First-principles data

DD-PBE0 + transition-state theory with r²SCAN prefactors run on H_i in low-density a-InGaZnO₄ (ρ = 5.24 g/cm³), number of atoms: 168, sample index: 6 (remark: a learned potential made the glass; the activation energy is too high, to judge by measurements) finished: activation energy of the defect diffusion coefficient, charge +1, 100–400 °C = 1.42 eV, log10 D0 (cm²/s), q = +1, 100–400 °C = -1.6